First-principles data

Calculations on rock-salt ZnO (Fm-3m, cubic) (+0.5% [001] uniaxial strain) with rigid-ion Morse (force field) yield a strain energy of 0.177 meV atom⁻¹ and a uniaxial stress (+ tensile, − compressive) of 1.237 GPa.
With r²SCAN+rVV10, we obtain for trigonal Sn<sub>2</sub>Sc<sub>2</sub>Te<sub>5</sub> (P-3m1, trigonal) a unit-cell parameter a of 4.282 Å, a c of 17.60 Å, a density ρ of 5.735 g cm⁻³ and an avg. NN distance r<sub>NN</sub> of 2.996 Å.
Calculations on tetragonal Na<sub>2</sub>CdCl<sub>2</sub>Br<sub>2</sub> (I4/mmm, tetragonal) with PBE0 yield a volume per atom of 29.3 Å³ per atom.
Calculations on cubic Nb<sub>6</sub>GaBi (Pm-3, cubic) with DFT-HSE06 yield an electronic density of states near the Fermi level (within about 0.2 eV) of 1.122 states/eV per atom.